When ThSi [#194] (initial structure: wurtzite) is calculated with WC, the density of states within about 0.2 eV of the Fermi level is 0.346 states/eV per atom and the mean Fermi velocity is 2.688 10⁵ m/s.